Computed values

LiAsO3 in C2/c, No. 15 by DFT-r2SCAN → lattice contribution to the thermal conductivity along a at 300 K (Boltzmann transport, r2SCAN functional) 1.50 W/mK, κ_lat,b (300 K, BTE, r2SCAN) 1.46 W/mK, lattice thermal conductivity along [001] at 300 K obtained by solving the BTE with r2SCAN force constants 2.77 W/mK, phonon MFP at 50% of cumulative κL at 300 K from the Boltzmann transport equation with r2SCAN 10.2 nm, Tr(κL)/3 of the isotopically pure material at 300 K (BTE, r2SCAN functional) 1.99 W/mK, four-phonon contribution to the total scattering rate of heat-carrying phonons at 300 K (BTE, r2SCAN) 22.9 %
Ti4BN2 in Cmcm, No. 63 by DFT-r2SCAN → bulk modulus 232 GPa
(10-11)-oriented SrGeTeO6 surface in P312, No. 149 by DFT-r2SCAN (remark: may be polar) → surface energy per unit area 1.04 J m-2
Cs2N2Cl in C2/m, No. 12 by vdW-DF3-opt2 → average volume per atom 31.2 Å^3/atom
scandium selenide (Sc2Se) in Pnma, No. 62 by DFT-r2SCAN (remark: the magnetic order is undecided) → net magnetization 0.22 μ_B/atom
rubidium sodium telluride (RbNaTe) in P4/nmm, No. 129 by phonons at Γ and the response to a field (r2SCAN+rVV10) → total (electronic + ionic) dielectric constant passed to AMSET 7.3, polar phonon effective energy ħω_eff 16 meV
Ti-Zn-Al compound Ti2Zn3Al3 in Pmmm, No. 47 by DFT-r2SCAN → electron–phonon coupling constant times mean square phonon energy (r2SCAN, including any spin–orbit correction) 147 meV², α²F-weighted log-average phonon energy from r2SCAN, including any correction for SOC 26.1 meV
K-Ag-In compound K2Ag5In4 in Fmmm, No. 69 by r2SCAN, for the best-conducting or the mean polarisation → energy of the first plasmon for the polarisation of highest conductivity or averaged over polarisations 8.78 eV